hexagonal Ge3Hf3N8 (P-6, No. 174) was studied in GGA-PBE (remark: doubtful), where its E_form equals -0.65 eV per atom.
monoclinic Cd3S2Se (Cm, No. 8) was studied in GGA-PBEsol, where its E_form equals -0.59 eV per atom.